Simulation summary

We ran CCSD(T) with measured sublimation enthalpies and rev-vdW-DF2's formation energy of the solid on the reaction 5 MoBr4(g) + 29/3 SiH3CH3(g) → Mo5Si3(s) + 20/3 SiBr3CH3(g) + 13 H2(g) + 3 CH4(g) and found that its reaction enthalpy at 298 K is -21.91 eV.